{"formula": "Na2InGaF6", "sg": "R3, #146", "xc": "r2SCAN", "m*_DOS (electrons) [mₑ]": 0.80, "CB effective density of states at 300 K [cm^-3]": 1.8e+19, "energy offset of the second conduction band from the first [eV]": 2.35, "hole effective mass [mₑ]": 4.4, "valence-band density-of-states effective mass [mₑ]": 15, "effective density of states in the valence band at 300 K [cm^-3]": 1.4e+21}
{"formula": "C13H9FO3", "sg": "P-1, #2", "xc": "r2SCAN+rVV10", "m*_DOS (electrons) [mₑ]": 4.7, "CB effective density of states at 300 K [cm^-3]": 2.5e+20, "energy offset of the second conduction band from the first [eV]": 0.14, "hole effective mass [mₑ]": 5.8, "valence-band density-of-states effective mass [mₑ]": 6.3, "effective density of states in the valence band at 300 K [cm^-3]": 4e+20}
{"formula": "Cu2Al2SeS3", "sg": "C2", "xc": "r2SCAN", "m*_DOS (electrons) [mₑ]": 0.27, "CB effective density of states at 300 K [cm^-3]": 3.4e+18, "energy offset of the second conduction band from the first [eV]": 0.24, "hole effective mass [mₑ]": 1.2, "valence-band density-of-states effective mass [mₑ]": 1.3, "effective density of states in the valence band at 300 K [cm^-3]": 3.6e+19}
{"formula": "Ba4La2Ti3Nb2O18", "sg": "R-3m, #166", "xc": "r2SCAN", "m*_DOS (electrons) [mₑ]": 2.5, "CB effective density of states at 300 K [cm^-3]": 1e+20, "energy offset of the second conduction band from the first [eV]": 0.01, "hole effective mass [mₑ]": 4.1, "valence-band density-of-states effective mass [mₑ]": 5.7, "effective density of states in the valence band at 300 K [cm^-3]": 3.4e+20}
{"formula": "Bi6Ti3WO18", "sg": "P1, #1", "xc": "r2SCAN", "m*_DOS (electrons) [mₑ]": 2.3, "CB effective density of states at 300 K [cm^-3]": 8.9e+19, "energy offset of the second conduction band from the first [eV]": 0.25, "hole effective mass [mₑ]": 6.6, "valence-band density-of-states effective mass [mₑ]": 8.7, "effective density of states in the valence band at 300 K [cm^-3]": 6.5e+20}
{"formula": "La6RuBr10", "sg": "P-1, #2", "xc": "r2SCAN+rVV10", "m*_DOS (electrons) [mₑ]": 6.7, "CB effective density of states at 300 K [cm^-3]": 4.4e+20, "energy offset of the second conduction band from the first [eV]": 0.27, "hole effective mass [mₑ]": 2.0, "valence-band density-of-states effective mass [mₑ]": 2.7, "effective density of states in the valence band at 300 K [cm^-3]": 1.1e+20}
{"formula": "RbAgPuCl6", "sg": "P-31c, #163", "xc": "r2SCAN+rVV10", "m*_DOS (electrons) [mₑ]": 15, "CB effective density of states at 300 K [cm^-3]": 1.4e+21, "CB1–CB2 separation within the CBM spin channel [eV]": 0.00, "separation between the spin-up and spin-down conduction band minima [eV]": 1.08, "hole effective mass [mₑ]": 16, "valence-band density-of-states effective mass [mₑ]": 8.8}
{"formula": "CuNiCr2O8", "sg": "C2/m", "xc": "r2SCAN+U", "m*_DOS (electrons) [mₑ]": 4.1, "CB effective density of states at 300 K [cm^-3]": 2.1e+20, "CB1–CB2 separation within the CBM spin channel [eV]": 0.98, "hole effective mass [mₑ]": 3.5, "valence-band density-of-states effective mass [mₑ]": 4.0, "effective density of states in the valence band at 300 K [cm^-3]": 2e+20}
{"formula": "K6HBr3Cl2", "sg": "C2/m, #12", "xc": "r2SCAN+rVV10", "m*_DOS (electrons) [mₑ]": 1.2, "CB effective density of states at 300 K [cm^-3]": 3.5e+19, "energy offset of the second conduction band from the first [eV]": 0.85, "hole effective mass [mₑ]": 25, "valence-band density-of-states effective mass [mₑ]": 17, "effective density of states in the valence band at 300 K [cm^-3]": 1.8e+21}
{"formula": "Bi5V2O12", "sg": "C2, #5", "xc": "r2SCAN+U", "m*_DOS (electrons) [mₑ]": 13, "CB effective density of states at 300 K [cm^-3]": 1.1e+21, "CB1–CB2 separation within the CBM spin channel [eV]": 0.00, "hole effective mass [mₑ]": 6.5, "valence-band density-of-states effective mass [mₑ]": 8.2, "effective density of states in the valence band at 300 K [cm^-3]": 5.8e+20}
{"formula": "Na3Ce2NpTe6", "sg": "C2/m, #12", "xc": "r2SCAN+rVV10", "m*_DOS (electrons) [mₑ]": 2.3, "CB effective density of states at 300 K [cm^-3]": 8.5e+19, "CB1–CB2 separation within the CBM spin channel [eV]": 0.00, "separation between the spin-up and spin-down conduction band minima [eV]": 0.29, "valence-band density-of-states effective mass [mₑ]": 19, "effective density of states in the valence band at 300 K [cm^-3]": 2e+21}
{"formula": "Rb3VBr6", "sg": "P21/c", "xc": "r2SCAN+U+rVV10", "m*_DOS (electrons) [mₑ]": 9.3, "CB effective density of states at 300 K [cm^-3]": 7.1e+20, "CB1–CB2 separation within the CBM spin channel [eV]": 0.00, "separation between the spin-up and spin-down conduction band minima [eV]": 1.23, "hole effective mass [mₑ]": 12, "valence-band density-of-states effective mass [mₑ]": 8.2}
{"formula": "KCdSbCl6", "sg": "P312, #149", "xc": "r2SCAN+rVV10", "m*_DOS (electrons) [mₑ]": 2.4, "CB effective density of states at 300 K [cm^-3]": 9.1e+19, "energy offset of the second conduction band from the first [eV]": 0.23, "hole effective mass [mₑ]": 6.1, "valence-band density-of-states effective mass [mₑ]": 10, "effective density of states in the valence band at 300 K [cm^-3]": 8.2e+20}
{"formula": "Rb2AlH2F3", "sg": "Cmmm, #65", "xc": "r2SCAN", "m*_DOS (electrons) [mₑ]": 1.5, "CB effective density of states at 300 K [cm^-3]": 4.7e+19, "energy offset of the second conduction band from the first [eV]": 2.08, "hole effective mass [mₑ]": 3.2, "valence-band density-of-states effective mass [mₑ]": 3.3, "effective density of states in the valence band at 300 K [cm^-3]": 1.5e+20}
{"formula": "CsK3Au4", "sg": "R-3m", "xc": "r2SCAN", "m*_DOS (electrons) [mₑ]": 0.70, "CB effective density of states at 300 K [cm^-3]": 1.5e+19, "energy offset of the second conduction band from the first [eV]": 1.87, "hole effective mass [mₑ]": 0.18, "valence-band density-of-states effective mass [mₑ]": 0.17, "effective density of states in the valence band at 300 K [cm^-3]": 1.8e+18}
{"formula": "La2ZrN2Te2", "sg": "I4/mmm, #139", "xc": "r2SCAN", "m*_DOS (electrons) [mₑ]": 1.1, "CB effective density of states at 300 K [cm^-3]": 2.8e+19, "energy offset of the second conduction band from the first [eV]": 0.35, "hole effective mass [mₑ]": 0.48, "valence-band density-of-states effective mass [mₑ]": 0.85, "effective density of states in the valence band at 300 K [cm^-3]": 2e+19}
{"formula": "MgMn5Ti(PO4)6", "sg": "P1, #1", "xc": "r2SCAN+U", "m*_DOS (electrons) [mₑ]": 7.8, "CB effective density of states at 300 K [cm^-3]": 5.4e+20, "CB1–CB2 separation within the CBM spin channel [eV]": 0.92, "separation between the spin-up and spin-down conduction band minima [eV]": 0.53, "hole effective mass [mₑ]": 13, "valence-band density-of-states effective mass [mₑ]": 6.5}
{"formula": "CsSi(P2O7)F", "sg": "P2_1, #4", "xc": "r2SCAN", "m*_DOS (electrons) [mₑ]": 0.53, "CB effective density of states at 300 K [cm^-3]": 9.6e+18, "energy offset of the second conduction band from the first [eV]": 1.23, "hole effective mass [mₑ]": 7.5, "valence-band density-of-states effective mass [mₑ]": 9.0, "effective density of states in the valence band at 300 K [cm^-3]": 6.7e+20}
{"formula": "LaCuO2", "sg": "P63/mmc", "xc": "r2SCAN", "m*_DOS (electrons) [mₑ]": 2.5, "CB effective density of states at 300 K [cm^-3]": 1e+20, "energy offset of the second conduction band from the first [eV]": 0.28, "hole effective mass [mₑ]": 3.7, "valence-band density-of-states effective mass [mₑ]": 16, "effective density of states in the valence band at 300 K [cm^-3]": 1.7e+21}
{"formula": "Li3CeU2Se6", "sg": "C2/m, #12", "xc": "r2SCAN", "m*_DOS (electrons) [mₑ]": 1.1, "CB effective density of states at 300 K [cm^-3]": 3e+19, "CB1–CB2 separation within the CBM spin channel [eV]": 0.23, "hole effective mass [mₑ]": 1.2, "valence-band density-of-states effective mass [mₑ]": 5.6, "effective density of states in the valence band at 300 K [cm^-3]": 3.4e+20}
{"formula": "NaPaBrCl4", "sg": "C2/m, #12", "xc": "r2SCAN+rVV10", "m*_DOS (electrons) [mₑ]": 18, "CB effective density of states at 300 K [cm^-3]": 1.9e+21, "CB1–CB2 separation within the CBM spin channel [eV]": 0.12, "valence-band density-of-states effective mass [mₑ]": 28, "effective density of states in the valence band at 300 K [cm^-3]": 3.7e+21, "E(VB) − E(VB−1) in the spin channel of the valence-band maximum [eV]": 2.65}
{"formula": "LiTl2CrCl6", "sg": "P-3m1", "xc": "r2SCAN+U+rVV10", "m*_DOS (electrons) [mₑ]": 6.4, "CB effective density of states at 300 K [cm^-3]": 4.1e+20, "CB1–CB2 separation within the CBM spin channel [eV]": 0.09, "hole effective mass [mₑ]": 3.3, "valence-band density-of-states effective mass [mₑ]": 7.4, "effective density of states in the valence band at 300 K [cm^-3]": 5e+20}
{"formula": "Ca2LaSbO6", "sg": "P2_1/c, #14", "xc": "r2SCAN", "m*_DOS (electrons) [mₑ]": 0.91, "CB effective density of states at 300 K [cm^-3]": 2.2e+19, "energy offset of the second conduction band from the first [eV]": 0.21, "hole effective mass [mₑ]": 2.5, "valence-band density-of-states effective mass [mₑ]": 2.8, "effective density of states in the valence band at 300 K [cm^-3]": 1.2e+20}
{"formula": "Ba3AgNb2O9", "sg": "C2/m, #12", "xc": "r2SCAN", "m*_DOS (electrons) [mₑ]": 4.7, "CB effective density of states at 300 K [cm^-3]": 2.5e+20, "CB1–CB2 separation within the CBM spin channel [eV]": 2.02, "hole effective mass [mₑ]": 1.5, "valence-band density-of-states effective mass [mₑ]": 4.3, "effective density of states in the valence band at 300 K [cm^-3]": 2.2e+20}